Computed values

We ran r²SCAN on the (111) surface plane of Mn8Pt7Si (I4/mmm, tetragonal) and found that its specific surface energy is 1.54 J/m².
When monoclinic hafnia (P21/c, monoclinic) is calculated with HSE06, the calculated E_gap is 5.72 eV. Experiment gives it a band gap of 5.8 eV (monoclinic).
We ran r²SCAN on Al3Gd4O16Ta2Tl (P21/c, monoclinic) (remark: the magnetic order is undecided) and found that its total magnetic moment per atom is 0.00 μB per atom.
We ran r²SCAN on LiSr3NH4 (I4/mcm) and found that its volume per atom is 15.0 Å³ per atom.
We ran r2SCAN+rVV10 on F2HKO6Te2 (P-1, triclinic) and found that its modulus of elasticity in shear is 14 GPa and its modulus of elasticity is 36 GPa.
When the (100) surface plane of MgO6PdTe (Pnc2, orthorhombic) is calculated with r²SCAN, the specific surface energy is 1.57 J/m².
We ran r2SCAN+rVV10 on VO(AsO4) (vanadyl arsenate) (P21/c, monoclinic) and found that its E_form is -1.87 eV/atom.
When LiPt2Zn (Fm-3m) is calculated with r2SCAN with the RPA's correction, the RPA-corrected mean E_vac for a set of vacancies is 1.38 eV.
When the (12-32) surface of Sr3AgAsO6 (R-3c) is calculated with r²SCAN (remark: may be polar), the specific surface energy is 1.02 J/m².
We ran r²SCAN on C3N6Nb7 (P-31m, trigonal) and found that its volume per atom is 11.8 Å³ per atom.
When IrO6Sr3 (R-3c, rhombohedral) is calculated with r²SCAN, the E_form is -2.29 eV/atom.
We ran r2SCANh on CdCr8Mg2Pd9Pt4 (P4/mmm, tetragonal) and found that its E_form is -0.42 eV/atom.
We ran r²SCAN on GdLa3O23SW6 (P1, triclinic) (remark: the magnetic order is undecided) and found that its total magnetic moment per atom is 0.21 μB per atom.
When ScAlO3 (R3c) is calculated with r²SCAN, the incompressibility is 195 GPa. Experimentally, ScAlO3 (GdFeO3-type perovskite, Pnma) has a bulk modulus of 218 GPa (isothermal, from high-pressure compression).
When the (001) surface of Sb4As2Se3 (C2/m) is calculated with r2SCAN+rVV10 (remark: perhaps lowered by a distortion), the specific surface energy is 0.27 J/m².
When Ni2RuTa (P4/mmm, tetragonal) is calculated with r²SCAN, the largest atom-resolved magnetic moment is 0.28 μ_B, the saturation magnetisation μ_0M_s is 0.13 T, the abs((N_↑ − N_↓)/(N_↑ + N_↓)) at EF is 56 % and the lowest energy among non-FM spin configurations, referenced to FM is 4 meV per magnetic atom.